O vacancy with added N near the amorphous HfO2/amorphous SiO2 interface, within non-crystalline HfO2, 2.7 Å from interface no. 1
functional: TASK
remark: one site in one model; a metastable level in HSE06; the same calculation in HSE06 missed its lab check
transition level above valence band of amorphous HfO2 (+1/0): 1.35 eV
transition level above valence band of amorphous HfO2 (0/-1): 1.53 eV

substitutional hafnium (Hf_Al) near the interface in an amorphous HfO2-on-Al2O3 stack, both layers amorphous, within a-Al2O3, 1.1 Å beyond interface 1, first shell of 5 O
functional: TASK
remark: one site in one model; not converged with the cell's size; the same calculation in HSE06 missed its lab check
transition level above valence band of amorphous HfO2 (+1/-1): 4.47 eV